Simulation summary

ordered Hf0.5Ti0.5N (C2, No. 5), +2.4% biaxial strain in the (001) plane; PET-MAD-S 1.6 (machine-learned potential); strain energy per atom 14.66 meV/atom; average in-plane stress (tensile positive) 9.126 GPa
IrPt2PdSi4 (Pm, No. 6), +3% uniaxial strain along [001]; MACE-MPA-0 (machine-learned potential); strain energy per atom 7.151 meV/atom; uniaxial stress σ (positive in tension) 5.114 GPa
ordered Cd0.5Zn0.5O (P3m1, No. 156), +4.5% biaxial strain in the (0001) plane, other dimensions held; DFT (PBE); strain energy per atom 35.65 meV/atom; average in-plane stress (tensile positive) 8.156 GPa
ScNbNi2 (Pm, No. 6), -1.2% uniaxial strain along [100]; PET-OMat-S (machine-learned potential); strain energy per atom 0.115 meV/atom; uniaxial stress σ (positive in tension) -0.335 GPa
BaSrZr2O6 (Pmm2), -1% uniaxial strain along [100]; PET-OMat-S (machine-learned potential); strain energy per atom 1.210 meV/atom; uniaxial stress σ (positive in tension) -2.596 GPa
GeSi2O6 (C222), +1.6% biaxial strain in the (010) plane, other dimensions held; DFT (PBEsol); strain energy per atom 6.180 meV/atom; average in-plane stress (tensile positive) 4.334 GPa
AuCu2 (P-3m1), -1% uniaxial strain along [0001]; PET-OMAD-S (machine-learned potential); strain energy per atom 0.692 meV/atom; uniaxial stress σ (positive in tension) -1.629 GPa
Al3NPAs (P3m1), +2% biaxial strain in the (0001) plane, other dimensions held; DFT (PBE); strain energy per atom 8.631 meV/atom; average in-plane stress (tensile positive) 3.758 GPa
ordered AlSb0.25As0.75 (P-43m, No. 215), -0.75% biaxial strain in the (001) plane; GFN1-xTB (tight binding); strain energy per atom 0.582 meV/atom; average in-plane stress (tensile positive) -0.571 GPa
In2AlP2Sb (Imm2, No. 44), +1.5% biaxial strain in the (100) plane; PET-OMAD-S (machine-learned potential); strain energy per atom 4.172 meV/atom; average in-plane stress (tensile positive) 1.652 GPa
TiTa2NbCo8 (R3m), -0.8% uniaxial strain along [0001]; MACE-MPA-0 (machine-learned potential); strain energy per atom 0.563 meV/atom; uniaxial stress σ (positive in tension) -1.787 GPa
Pb3Si5 (Pmm2, No. 25), -1% uniaxial strain along [100]; MACE-MPA-0 (machine-learned potential) (remark: doubtful: it relaxed to a cell whose proportions differ from the given one's by over 8%); strain energy per atom 0.344 meV/atom; uniaxial stress σ (positive in tension) -0.407 GPa
In5AlN6 (Cm, No. 8), +2.25% uniaxial strain along [100]; GFN1-xTB (tight binding); strain energy per atom 2.193 meV/atom; uniaxial stress σ (positive in tension) 1.917 GPa
InGa4AsSb4 (R3m, No. 160), +1% biaxial strain in the (0001) plane; PET-OMat-S (machine-learned potential); strain energy per atom 1.770 meV/atom; average in-plane stress (tensile positive) 0.924 GPa
ordered Mo0.5W0.5O3 (P4/mmm, No. 123), +1% biaxial strain in the (001) plane; PET-OMat-S (machine-learned potential); strain energy per atom 4.961 meV/atom; average in-plane stress (tensile positive) 5.580 GPa
ordered Ca0.5Sr0.5O2 (I422, No. 97), +3% uniaxial strain along [001]; optB86b-vdW; strain energy per atom 7.087 meV/atom; uniaxial stress σ (positive in tension) 6.405 GPa
Ru3Sb4 (C2/m), +0.75% uniaxial strain along [010]; PET-OMAD-S (machine-learned potential); strain energy per atom 0.387 meV/atom; uniaxial stress σ (positive in tension) 0.871 GPa
K2Sn2AsSb (P3m1, No. 156), -2% uniaxial strain along [1-100]; DFT (PBE); strain energy per atom 1.759 meV/atom; uniaxial stress σ (positive in tension) -0.788 GPa
Zr5Ge3 (P63/mcm, No. 193), +2% uniaxial strain along [0001]; DFT (PBEsol) (remark: doubtful); strain energy per atom 5.212 meV/atom
Co2HfSi2 (I4/mmm), +2.4% uniaxial strain along [001], other dimensions held; PET-OMAD-S (machine-learned potential); strain energy per atom 7.064 meV/atom; uniaxial stress σ (positive in tension) 7.340 GPa
ordered Sn0.75Ge0.25O2 (Cmmm, No. 65), -2% uniaxial strain along [001]; PET-MAD-S 1.6 (machine-learned potential); strain energy per atom 5.282 meV/atom; uniaxial stress σ (positive in tension) -7.433 GPa
W2MoSi6 (Fmmm, No. 69), -0.8% uniaxial strain along [010]; PET-OMAD-S (machine-learned potential); strain energy per atom 1.229 meV/atom; uniaxial stress σ (positive in tension) -3.768 GPa
NiAs-type MgTe, +1% biaxial strain in the (10-10) plane; SevenNet-l3i5+D3(BJ) (machine-learned potential); strain energy per atom 1.252 meV/atom; average in-plane stress (tensile positive) 0.780 GPa
ZnAl6SiN8 (Pm, No. 6), +0.75% biaxial strain in the (010) plane; DFT (PBE); strain energy per atom 1.432 meV/atom; average in-plane stress (tensile positive) 2.876 GPa
AlTaO4 (C2/m, No. 12), +0.75% biaxial strain in the (001) plane; PET-MAD-S 1.6+D3(BJ) (machine-learned potential); strain energy per atom 1.649 meV/atom; average in-plane stress (tensile positive) 2.972 GPa
WAsBr, atomically thin sheet, +0.5% biaxial strain in its plane; rev-vdW-DF2; strain energy per atom 0.543 meV/atom; avg. in-plane σ2D (tension > 0) 0.577 N/m
PbSnI6 (R3), -0.8% uniaxial strain along [11-20]; MACE-MPA-0+D3(BJ) (machine-learned potential); strain energy per atom 0.106 meV/atom; uniaxial stress σ (positive in tension) -0.102 GPa
HfZrTi2Se8 (Pmm2), +1.8% shear strain between [100] and [010]; PET-MAD-S 1.6+D3(BJ) (machine-learned potential); strain energy per atom 0.818 meV/atom; tangential stress 0.588 GPa
SnSi5 (Imm2, No. 44), -1% biaxial strain in the (001) plane; DFT (PBEsol); strain energy per atom 2.085 meV/atom; average in-plane stress (tensile positive) -1.485 GPa
10H-ZnS (P63mc, No. 186), -0.8% biaxial strain in the (0001) plane; MACE-MPA-0 (machine-learned potential); strain energy per atom 1.210 meV/atom; average in-plane stress (tensile positive) -1.220 GPa
Zn6S2Se3Te (P3m1, No. 156), +4.5% shear strain between [0001] and [1-100]; MACE-MPA-0 (machine-learned potential); strain energy per atom 2.937 meV/atom; tangential stress 0.892 GPa
inverse spinel MgGa2O4 (Imma, No. 74), -2.4% uniaxial strain along [010]; DFT (PBE); strain energy per atom 4.854 meV/atom; uniaxial stress σ (positive in tension) -6.238 GPa